In experiments on Ta2N (P63/mmc), the density is 15.6 g/cm³ (300 K, bulk material) and the cohesive energy is 7.98 eV per atom (atomization enthalpy at 298 K, thermochemical cycle). Calculations on Ta2N (space group P-31m) (no spin) with DFT (PBE) yield a density of 15.45 g/cm³, a cohesive energy of 8.10 eV/atom and a states at Fermi level of 0.32 per eV per atom.

With r2SCAN+U, we obtain for Co2 F8 Li1 (space group P-1, #2) an energy of formation of -2.12 eV per atom.

With HSE06 hybrid DFT, we obtain for Ba2PdUO6 (space group I4/m) a calculated least direct gap of 2.74 eV.

Calculations on Bi1 K1 Ni2 Te1 (space group I4mm, #107) with r2SCAN+rVV10 yield a density of 6.89 g/cm³, an energy above competing phases of 204 meV/atom, a cohesive energy of 3.40 eV/atom and a states at Fermi level of 0.68 per eV per atom.

With r2SCAN meta-GGA, we obtain for B2 Be1 Fe2 (space group Cmmm, #65) a density of 5.86 g/cm³, an energy above competing phases of 63 meV/atom, a cohesive energy of 5.34 eV/atom and a states at Fermi level of 0.29 per eV per atom.

With r2SCAN meta-GGA, we obtain for Au2 Bi3 Pd1 (space group R-3m, #166) a net moment of 0.00 μB per atom.

Calculations on La2 Li2 O10 V3 (space group I4/mmm, #139) with r2SCAN+U yield an energy of formation of -2.93 eV per atom.

With r2SCAN meta-GGA, we obtain for NiCoMnSe3 (space group Cc) a largest atomic moment of 4.18 μB, a magnetisation of 0.00 T and a lead of parallel spins over the best other order of -17.7 meV per magnetic atom.

With r2SCAN+U, we obtain for Co2 F7 (space group C2/c, #15) a volume of 13.3 Å³ per atom.

Calculations on antifluorite Na2Se (space group Fm-3m, #225) with HSE06 hybrid DFT yield a calculated band gap of 2.98 eV.

Calculations on Br4 I1 Li1 Na4 (space group Cmc21, #36) with DFT (PBE) yield an energy of formation of -1.50 eV per atom.

Calculations on NaScZrS4 (space group P21/m) with r2SCAN meta-GGA yield an energy of formation of -1.92 eV per atom.

Calculations on Ag1 Cl1 Hg1 S1 (space group Pbam, #55) with HSE06 hybrid DFT yield a calculated band gap of 2.30 eV.

With r2SCAN+rVV10, we obtain for K2 Se5 Tl8 (space group P1, #1) a density of 7.53 g/cm³, an energy above competing phases of 6 meV/atom and a cohesive energy of 2.88 eV/atom.

With r2SCAN meta-GGA, we obtain for Co3 Sn2 Ti2 (space group R-3m, #166) an energy of formation of -0.35 eV per atom.

With HSE06 hybrid DFT, we obtain for Bi2 Li1 O6 Sb1 (space group P2/c, #13) an energy of formation of -1.34 eV per atom.

Calculations on Cs3Co4Se4Cl2 (space group I4/mmm) (double counting: following, kelvin: 600) with PBEsol+DMFT at 600 K yield a magnetic ions' share of the states at the poorer edge of the gap by DMFT, taken as 0 if there is no gap or a wide band sets it of 0.0 %.

Calculations on Be1 Fe1 (space group P63/mmc, #194) with DFT (PBE) yield a volume of 9.3 Å³ per atom.

Calculations on Ca1 Dy1 O6 V2 (space group P21, #4) with r2SCAN+U (remark: 4f moments left out; the magnetic order is undecided) yield a largest atomic moment of 1.39 μB, a magnetisation of 0.32 T and a lead of parallel spins over the best other order of 0.0 meV per magnetic atom.

Calculations on K2 Mo4 O13 (space group P-1, #2) with r2SCAN+rVV10 yield a density of 4.06 g/cm³, an energy above competing phases of 19 meV/atom and a cohesive energy of 5.51 eV/atom.

With r2SCAN meta-GGA, we obtain for B1 Mo1 Ru2 (space group Cmcm, #63) a volume of 12.0 Å³ per atom.

Calculations on CaFe2AsP (space group P4/mmm) with r2SCAN meta-GGA yield a bulk modulus of 61 GPa.

Calculations on LaPtSb (space group P63mc) with HSE06 hybrid DFT yield an energy of formation of -1.40 eV per atom.

Experimentally, Fe2O3 (R-3c) has a Néel temperature of 948 K (α, weak ferromagnetism). With r2SCAN linear response, Monte Carlo, we obtain for hematite (Fe2O3) a Néel temperature by linear response of 1044 K.